Task: estimate the DFT (LDA) result for Cd$_{\mathrm{Zn}}$ in chalcopyrite zinc silicon arsenide (1 in 8) (remark: doubtful: it includes the strain energy of another functional's geometry).
Answer: substitution energy E$_{sub}$ 0.36 eV